formula & space group & method & volume [Å³/atom] \\
\hline
K$_{2}$S$_{2}$O$_{4}$ClF & No. 6 & GGA-PBEsol & 20 \\